DFT results

| Formula | Case | Functional | Remark | sum of Cl atomic spin populations [electrons] | sum of Ga atomic spin populations [electrons] | sum of O atomic spin populations [electrons] | sum of Zr atomic spin populations [electrons] |
|---|---|---|---|---|---|---|---|
| monoclinic ZrO2 | Cl(O)-Ga(Zr) pair, charge -1, spin 1/2, on the O site with 3 Zr at a mean 2.09 Å, about C1 symmetry | PBEsol on HSE06 geometries | this charge is never the stable one | 0.01 | 0.00 | 0.31 | 0.68 |